Calculated properties

gas-phase ligand exchange Ni(Me-amd)2 + SiH2Cl2 → Ni(Me-amd)Cl + SiH2ClN(C(CH3)(NCH3))(CH3), Me-amd: N,N'-dimethylacetamidinate by PW6B95-D3(BJ)//ωB97X-D3(BJ) (remark: not checked against measurements; the saddle lies below the separated products; spin-contaminated; part of the path wasn't followed, so the barrier may be higher) => transition-state enthalpy at 298 K (relative to the separated reactants, singlet path) -27.3 kJ/mol
V$_{2}$AlC (vanadium aluminum carbide) (P6$_{3}$/mmc), Cd diffusing by the vacancy mechanism, substitutional on the Al site, paired with V_Al by RPBE on r2SCAN geometries (remark: not checked against measurements; activation energies built on it missed their lab check) => migration barrier (within the (001) plane) 0.74 eV, top of the highest hop in which the guest moves (above the lowest guest-vacancy pair) 0.58 eV
gas-phase reactant complex of SnCl$_{2}$ + (CH$_{3}$)$_{3}$CNH$_{2}$ -> Sn((CH$_{3}$)$_{3}$CNH)Cl + HCl (protolysis), total electron spin 0 by PBE0-D3(BJ)//ωB97X-D3(BJ) (remark: not checked against measurements) => enthalpy at 298 K relative to the separated reactants -110.7 kJ/mol
bare (10$\bar{1}$0) β-Si$_{3}$N$_{4}$, Hf atom (in C6H17HfN3; bonded to 3 N, and to 2 N of the surface) of reacted Hf(NMe2)4 (split into C6H17HfN3 (on N and Si), H (on N) and C2H6N (on Si)), 0.76 nm⁻² coverage by PBEsol ΔSCF on r2SCAN+rVV10 geometries (remark: not checked against measurements; other products may be lower; less sure, as electrons probably drifted into a level that the hole pulls down; less sure for a transition metal in a compound) => core-level Hf 4f7/2 binding-energy shift (relative to Hf bonded to 4 N in gaseous Hf(NMe2)4) 1.82 eV
Si–Si bond cleavage in the silicon cluster model SiH$_{3}$-SiH$_{3}$ by HF$_{2}$⁻ in aqueous solution, 2 additional explicit H₂O, etchant at 1 mol L⁻¹, alternative pathway (associative) rather than the lowest found by r2SCAN-D4/SMD//B3LYP-D4 (remark: this method missed its lab check) => Gibbs energy barrier at 25 °C (largest rise from the reactants or any minimum reached first) 89.0 kJ/mol
reaction N$_{2}$O* → NO* + N* on Ru(0001) precovered with 0.6 p-cymene per nm², 1.59 nm² cell, cymene: p-cymene by r2SCAN+rVV10//rev-vdW-DF2 (remark: the same calculation in rev-vdW-DF2 missed its lab check on clean surfaces' barriers) => activation barrier from the adsorbed reactant 0.11 eV, reverse activation barrier from the separately adsorbed products 2.43 eV
the reaction Si2H6* → SiH3SiH2* + H* on Si-terminated Mo3Si(110) precovered with 3.0 CO per nm², 1.35 nm² cell by harmonic transition-state theory on RPBE//rev-vdW-DF2 (remark: the saddle has no imaginary mode on a rigid slab) => log10 of the reaction probability per collision from the gas (300 °C, if the layer doesn't block it) -0.1
wurtzite AlN (P63mc), Si on Al's site next to Ti on Al's site, charge 0, C1 symmetry by HSE06 at r2SCAN's lattice => mean distance from Si to 3 N neighbours (for the defect's Si) 1.758 Å
TiSi (titanium monosilicide) (Pnma), Ar hopping between interstitial positions, maximum over directions, along [010], 1 bar of argon, treated as a dilute solid solution with no compound phases by RPBE + harmonic transition-state theory on rescaled r2SCAN geometries and vibrations (remark: not checked against measurements; the small cell strains the interstitial, raising its energy; the small cell strains the saddle, raising its energy; one hop wasn't confirmed by a DFT saddle, so a barrier may be higher) => log10 of the permeability in atoms/(m s) (100 °C) -140.6, log10 of the permeability in atoms/(m s) (400 °C) -71.2, log10 of the permeability in atoms/(m s) (800 °C) -38.9
layered hexagonal (held flat) GaN with In on 8.33% of the cation sites, clamped to the wurtzite phase's (0001) plane at +3% biaxial strain, one quasi-random Ga44In4N48 cell by r2SCAN+rVV10 (remark: not checked against measurements) => lattice constant a 3.303 Å, lattice constant c 4.816 Å
amorphous Ru54W36N10, melt-quenched by LDA on PBEsol geometries (remark: not fully relaxed; a learned potential made the glass) => density of states at the Fermi level 0.77 states/(eV atom)
Ru$_{2}$Al$_{3}$ (I4/mmm), Nb diffusing by the vacancy mechanism, substitutional on the Al site, paired with V_Al by RPBE on r2SCAN geometries (remark: not checked against measurements; a lower, disordered structure isn't counted) => solute-vacancy binding energy (positive if they attract) 0.06 eV
pristine (100) face of MgO, ordered monolayer of the alcohol C18H38O (R-OH → RO* + H*, R = octadecyl, H* on a surface anion) by r2SCAN+rVV10 on rev-vdW-DF2 geometries (remark: this kind of calculation missed its lab check; at one density or more, protons moved, so the layer isn't quite the equation's product) => packing density with the lowest energy per molecule (out of 3.25, 3.79 and 4.55) 4.55 molecules/nm²
thermal (plasma-free) ALD of Rh on Rh(100), Rh(CH$_{2}$CHCH$_{2}$)(CO)$_{2}$ + O$_{2}$ chemistry, doses: 10 Pa for 2 s then 100 Pa for 10 s, with 5 s purges by a mean-field microkinetic model on RPBE//rev-vdW-DF2 (worse than guessing on published processes) (remark: this model missed its lab check; the model has no sink for the precursor's carbon, so any that stays limits growth; saturation is unsure, as dense layers rebuild the surface; self-limited growth) => net Rh growth per cycle (100 °C) 3.1 atoms/nm², net Rh growth per cycle (200 °C) 4.4 atoms/nm², net Rh growth per cycle (300 °C) 4.0 atoms/nm²
Ni$_{3}$Si (trinickel silicide) (Pm$\bar{3}$m), Ag-for-Ni substitution, chemical potentials bounded by the elemental phases or spontaneous vacancy formation, competing compounds not considered by r2SCAN (remark: not checked against measurements) => solution energy (Ni-rich, Ag from bulk Ag) 1.98 eV, solution energy (Si-rich, Ag from bulk Ag) 1.40 eV
N dangling bond (backed by two Si) near the interface of Si3N4 on GaN(1-100), 3.4 Å into the amorphous Si3N4 from interface 2, total charge 0, reaction: N• + H2 → N-H + H by HISS (remark: one path at one site in one model; the released atom ends up bonded, not free; not checked against measurements) => energy of the initial state relative to the neutral dangling bond alone and H2 in the gas 0.45 eV
monoclinic HfO2 (P21/c), Tc on Hf's site, charge 0, spin 3/2, about C1 symmetry, nucleus: O with 1 Tc at 2.13 Å and 3 Hf at 2.15 to 2.27 Å, 2.13 Å from the atom with the most spin by PBEsol on HSE06 geometries => isotropic ¹⁷O hyperfine coupling a -3.20 MHz, axial ¹⁷O hyperfine coupling b (A∥ = a + 2b) 1.77 MHz, quadrupole coupling eQVzz/h of ¹⁷O -1.84 MHz, net spin on the atom (in its Voronoi cell) 0.068 electrons
a-InGaZnO$_{4}$ (low density, 5.53 g/cc), metal with a share of the trapped electrons at an O vacancy holding one H (charge -1; with two electrons trapped on metals) by HSE06 ΔSCF on r2SCAN geometries (remark: not checked against measurements; a learned potential made the glass; some sites may ionize in a larger cell; some sites aren't minima in HSE06; some sites include a lasting rearrangement of the glass; most sites are probably less stable than at charge +1) => scatter (1σ) of the core-level In 3d binding-energy shift (over 32 sites where that is In) 0.31 eV, scatter (1σ) of the core-level Zn 2p binding-energy shift (over 12 sites where that is Zn) 0.43 eV
4H-SiC (P63mc), Ti on Si's site next to interstitial H, 4H polytype, charge +1, on the Si site with 4 C at 1.88 to 1.89 Å, atom: Si with 4 C at 1.84 to 1.98 Å and 1 Ti at 2.57 Å, 2.6 Å from the defect by r2SCAN => Bader charge of Si (ground state) 2.69 e, change in the Bader charge of Si (from the perfect crystal) -0.04 e
the gas-phase reaction NiCl2(PH3) → NiCl2 + PH3 by CCSD(T)//PBE0-D3(BJ) (remark: a ground state's spin is unsure; the program warned about an electronic state) => bond dissociation enthalpy at 298 K 74.6 kJ/mol
gas-phase ligand exchange W((CH3)3CN)2(N(CH3)2)2 + Si2H6 → WH((CH3)3CN)2(N(CH3)2) + CH3N(CH3)SiH2SiH3 by transition-state theory with Eckart tunneling on PW6B95-D3(BJ)//ωB97X-D3(BJ) (remark: not checked against measurements) => log10 of the rate constant in cm³ molecule⁻¹ s⁻¹ (100 °C, high-pressure limit) -21.3, log10 of the rate constant in cm³ molecule⁻¹ s⁻¹ (200 °C, high-pressure limit) -20.3, log10 of the rate constant in cm³ molecule⁻¹ s⁻¹ (300 °C, high-pressure limit) -19.6, log10 of the rate constant in cm³ molecule⁻¹ s⁻¹ (400 °C, high-pressure limit) -19.1
the reactant complex of the gas-phase oxidative addition MoCp(CO)(NO) + HBr → MoHCpBr(CO)(NO), singlet by ωB97X-D3(BJ) (ωB97X-V for some structures) => entropy at 298 K and 1 bar relative to the separated reactants -138.7 J/(mol K)
F-terminated Si(110) (one F per surface Si atom), etch step (*Si)SiF3 + H2O(g) → *SiH + SiF3(OH)(g) (H2O breaking the last Si-Si back bond; once the site has reacted with 2 F2), supercell cross-section 1.25 nm² by r2SCAN+rVV10 (remark: so low a frequency is only rough) => lower bound on the transition state's imaginary frequency 88 cm-1
the reaction Zn(C2H5)2* → Zn(C2H5)* + C2H5* on W(110) by r2SCAN+rVV10//rev-vdW-DF2 (remark: the same calculation in rev-vdW-DF2 missed its lab check; it probably has a faster way to split) => activation barrier from the adsorbed reactant 0.07 eV, energy of the transition state relative to the gas-phase reactant -2.16 eV
reaction Si2H6* → SiH3SiH2* + H* on Si-terminated tetragonal MoSi2(112) precovered with 3.6 (Cp) per nm², cell cross-section 1.65 nm^2 by RPBE//rev-vdW-DF2 (remark: the layer rearranges into a higher form than its reference, and a lower one may exist; the search may have missed a lower arrangement of the layer; the clean surface's cell may differ in width; it binds differently on the clean surface) => energy of the transition state less that on the clean surface, both relative to the gas 1.15 eV
asymmetric 61.9° grain boundary (1 -5 5)/(-7 -1 1) (Σ17) in bcc Ta by r2SCAN (remark: may depend on the cell's size) => excess volume per area 0.17 Å, shortest Ta-Ta distance 2.55 Å
hydroxylated rutile SnO2(110), with 4.7 terminal OH and 4.7 bridging OH per nm², surface O atom (bonded to 2 Sn, and to In of the adsorbate; 0.7 Å below the adsorbate-free surface's top heavy atom; one of 2 alike) beside the adsorbed product of the step O-H* + O-InMe2* → (O)2InMe* + CH4 (earlier: InMe3 binds at O-H and loses Me as CH4), coverage 0.78 per nm² by r2SCAN+rVV10 (remark: the product may have lower forms) => bond length O-Sn 2.05 Å, bond length O-In (to the adsorbate) 2.28 Å
cleavage of Al(CH$_{3}$)ClI* into Al(CH$_{3}$)Cl* and I* on the Al/Cu-terminated (101) surface of θ-phase CuAl$_{2}$ by rev-vdW-DF2 (remark: this method puts whole depositions too far uphill) => reaction energy (each species adsorbed separately) -0.09 eV
reaction SiH$_{2}$I$_{2}$* → SiHI$_{2}$* + H* on Si-terminated MnP-type RhSi(011) (axes b < a < c) precovered with 10.1 F per nm², cell cross-section 1.58 nm^2 by rev-vdW-DF2 (remark: this method missed its lab check on clean surfaces' barriers; the surface itself rearranges; the layer rearranges into a lower form than its reference; the layer has a lower arrangement that the search missed; the barrier may be too high, as the path starts above the reactants' lowest state; counts from the reactant's rearranged layer; the top may be too high, as its layer is in a higher form than the reactant's; may include a further rebuilding of the surface) => activation barrier from the adsorbed reactant 2.24 eV
sinoite (disilicon dinitride oxide), B-for-Si substitution paired with a N antisite on the O site, lowest-energy structure taken separately for each charge by HSE06 (remark: the supercell may bias an open shell's anisotropy; not checked against measurements) => lowest principal value of the elastic dipole (positive if it expands the crystal) (charge 0) -6.6 eV, middle principal value of the elastic dipole (positive if it expands the crystal) (charge 0) -5.3 eV, highest principal value of the elastic dipole (positive if it expands the crystal) (charge 0) -4.1 eV
amorphous In-Zn oxide (In:Zn = 2:1), O atom (of a hydroxyl; neighbours Zn at 1.98 Å (which has 4 O), Zn at 2.22 Å (5 O), In at 2.28 Å (6 O); H at 0.990 Å; 0.99 Å from the defect) at interstitial H (charge -1; as a hydroxyl; nearest metals Zn at 2.1 Å, Zn at 2.4 Å, In at 2.7 Å, In at 2.8 Å and In at 2.9 Å) by LAK on r2SCAN geometries (remark: such values missed their lab check; a learned potential made the glass; it may ionize in a larger cell; metals trap two of the electrons, and in HSE06 such forms are almost never as stable as charge +1) => quadrupole coupling C_Q of ¹⁷O -5.37 MHz, field-gradient asymmetry η 0.36
isolated neutral La–Pb diatomic system, lowest-energy state found, classical scattering from the repulsive branch, as a function of c.m. collision energy by scalar-relativistic ωB97M-V (remark: not checked against measurements) => momentum-transfer cross section (at 100 eV) 6.47 Å², momentum-transfer cross section (at 300 eV) 4.11 Å², momentum-transfer cross section (at 1000 eV) 2.37 Å², momentum-transfer cross section (at 3000 eV) 1.32 Å²